DFT results

alpha-GeSe [Pnma], F-for-Se substitution, with the pure elements as reservoirs
functional: r2SCAN+rVV10 with HSE06 band edges
remark: not checked against measurements
formation energy for EF in the middle of the band gap: -1.45 eV
most stable charge state with the Fermi level at midgap: 1 e

ZnInGaO4 [R3m], Ag-for-In substitution, with the pure elements as reservoirs
functional: HSE06
remark: not checked against measurements
formation energy for EF in the middle of the band gap: 5.45 eV
most stable charge state with the Fermi level at midgap: 0.00 e
formation energy at the VBM for charge state +2: 4.39 eV
formation energy at the VBM for charge state +1: 4.67 eV
formation energy at the VBM for charge state 0: 5.45 eV
formation energy at the VBM for charge state -1: 7.25 eV

4H-SiC [P63mc], Ar interstitial defect, with the pure elements as reservoirs
functional: HSE06
remark: a lower state may be missing; not checked against measurements
formation energy for EF in the middle of the band gap: 13.69 eV
most stable charge state with the Fermi level at midgap: 1 e
formation energy at the VBM for charge state +2: 10.74 eV
formation energy at the VBM for charge state +1: 12.12 eV
formation energy at the VBM for charge state 0: 13.70 eV

zincite (ZnO), Cu-for-Zn substitution, with the pure elements as reservoirs
functional: HSE06
remark: not checked against measurements
formation energy for EF in the middle of the band gap: 2.31 eV
most stable charge state with the Fermi level at midgap: 0.00 e
formation energy at the VBM for charge state +1: 2.10 eV
formation energy at the VBM for charge state 0: 2.31 eV

2H-WSe2 [P63/mmc], As interstitial defect, with the pure elements as reservoirs
functional: rev-vdW-DF2 with HSE06 band edges
remark: a lower state may be missing; not checked against measurements
formation energy for EF in the middle of the band gap: 3.87 eV
most stable charge state with the Fermi level at midgap: -1 e

rutile (TiO2), Mo-for-Ti substitution, with the pure elements as reservoirs
functional: HSE06
remark: a hybrid suits this metal reservoir poorly; not checked against measurements
formation energy for EF in the middle of the band gap: 2.82 eV
most stable charge state with the Fermi level at midgap: 2 e
formation energy at the VBM for charge state +2: -0.58 eV
formation energy at the VBM for charge state +1: 1.59 eV
formation energy at the VBM for charge state 0: 4.13 eV
formation energy at the VBM for charge state -1: 6.91 eV

CuAu-ordered Ga0.5Al0.5As [P-4m2], Pt-for-Al substitution, an ordered alloy, with the pure elements as reservoirs
functional: HSE06
remark: a hybrid suits this metal reservoir poorly; not checked against measurements
formation energy for EF in the middle of the band gap: 2.31 eV
most stable charge state with the Fermi level at midgap: -1 e
formation energy at the VBM for charge state +1: 2.02 eV
formation energy at the VBM for charge state 0: 2.40 eV
formation energy at the VBM for charge state -1: 3.23 eV
formation energy at the VBM for charge state -2: 4.76 eV

cubic BAs [F-43m], Be on B's site, with the pure elements as reservoirs
functional: HSE06
remark: not checked against measurements
formation energy for EF in the middle of the band gap: -0.09 eV
most stable charge state with the Fermi level at midgap: -1 e
formation energy at the VBM for charge state 0: 0.59 eV
formation energy at the VBM for charge state -1: 0.82 eV

B4C [Cm], Cl interstitial defect, with the pure elements as reservoirs
functional: rev-vdW-DF2 with HSE06 band edges
remark: a lower state may be missing; not checked against measurements
formation energy for EF in the middle of the band gap: 6.90 eV
most stable charge state with the Fermi level at midgap: 1 e

zinc blende InAs, Te-for-As substitution, with the pure elements as reservoirs
functional: rev-vdW-DF2 with HSE06 band edges
remark: not checked against measurements
formation energy for EF in the middle of the band gap: -0.29 eV
most stable charge state with the Fermi level at midgap: 1 e

GaSb-I, Sn-for-Sb substitution, with the pure elements as reservoirs
functional: HSE06
remark: an unsure finite-size correction; not checked against measurements
formation energy for EF in the middle of the band gap: 0.63 eV
most stable charge state with the Fermi level at midgap: -1 e
formation energy at the VBM for charge state 0: 0.96 eV
formation energy at the VBM for charge state -1: 1.07 eV

ferroelectric LiTaO3 [R3c], Ru-for-Ta substitution, with the pure elements as reservoirs
functional: r2SCAN with HSE06 band edges
remark: not checked against measurements
formation energy for EF in the middle of the band gap: 7.70 eV
most stable charge state with the Fermi level at midgap: 0.00 e

diamond-cubic Ge, substitutional La, with the pure elements as reservoirs
functional: rev-vdW-DF2 with HSE06 band edges
remark: an unsure finite-size correction; not converged with the cell's size; not checked against measurements
formation energy for EF in the middle of the band gap: 0.36 eV
most stable charge state with the Fermi level at midgap: 1 e

wurtzite InN, Hf-for-In substitution, with the pure elements as reservoirs
functional: rev-vdW-DF2 with HSE06 band edges
remark: an unsure finite-size correction; not checked against measurements
formation energy for EF in the middle of the band gap: -4.87 eV
most stable charge state with the Fermi level at midgap: 1 e

HfZrO4 [Cmmm], Sb on Zr's site, with the pure elements as reservoirs
functional: r2SCAN with HSE06 band edges
remark: not checked against measurements
formation energy for EF in the middle of the band gap: 6.53 eV
most stable charge state with the Fermi level at midgap: 1 e

zinc blende Ge0.5Si0.5, Cr-for-Ge substitution, with the pure elements as reservoirs
functional: HSE06
remark: a hybrid suits this metal reservoir poorly; not checked against measurements
formation energy for EF in the middle of the band gap: 2.44 eV
most stable charge state with the Fermi level at midgap: 0.00 e
formation energy at the VBM for charge state 0: 2.44 eV
formation energy at the VBM for charge state -1: 3.09 eV

hexagonal La2O3 [P-3m1], K interstitial defect, with the pure elements as reservoirs
functional: rev-vdW-DF2 with HSE06 band edges
remark: a lower state may be missing; not checked against measurements
formation energy for EF in the middle of the band gap: 2.12 eV
most stable charge state with the Fermi level at midgap: 1 e

alpha-Bi2Te3, Cu interstitial defect, with the pure elements as reservoirs
functional: r2SCAN+rVV10 with HSE06 band edges
remark: a lower state may be missing; not checked against measurements
formation energy for EF in the middle of the band gap: 0.46 eV
most stable charge state with the Fermi level at midgap: 1 e

ZrO2 [Pca21], In on Zr's site, with the pure elements as reservoirs
functional: r2SCAN with HSE06 band edges
remark: not checked against measurements
formation energy for EF in the middle of the band gap: 6.09 eV
most stable charge state with the Fermi level at midgap: -1 e

baddeleyite-type HfO2, Fe interstitial defect, with the pure elements as reservoirs
functional: r2SCAN with HSE06 band edges
remark: a lower state may be missing; not checked against measurements
formation energy for EF in the middle of the band gap: 2.30 eV
most stable charge state with the Fermi level at midgap: 2 e

zinc-blende AlAs [F-43m], Sc on Al's site, with the pure elements as reservoirs
functional: HSE06
remark: a hybrid suits this metal reservoir poorly; not checked against measurements
formation energy for EF in the middle of the band gap: -0.43 eV
most stable charge state with the Fermi level at midgap: 0.00 e
formation energy at the VBM for charge state 0: -0.43 eV

α-SnO [P4/nmm], interstitial N, with the pure elements as reservoirs
functional: r2SCAN+rVV10 with HSE06 band edges
remark: an unsure finite-size correction; a lower state may be missing; not checked against measurements
formation energy for EF in the middle of the band gap: 1.79 eV
most stable charge state with the Fermi level at midgap: -1 e

2H-MoS2 [P63/mmc], Ru interstitial defect, with the pure elements as reservoirs
functional: r2SCAN+rVV10 with HSE06 band edges
remark: a lower state may be missing; not checked against measurements
formation energy for EF in the middle of the band gap: 2.74 eV
most stable charge state with the Fermi level at midgap: 0.00 e

zinc blende GaP [F-43m], B-for-P substitution, with the pure elements as reservoirs
functional: HSE06
remark: not checked against measurements
formation energy for EF in the middle of the band gap: 2.54 eV
most stable charge state with the Fermi level at midgap: -2 e
formation energy at the VBM for charge state 0: 3.90 eV
formation energy at the VBM for charge state -1: 4.15 eV
formation energy at the VBM for charge state -2: 4.80 eV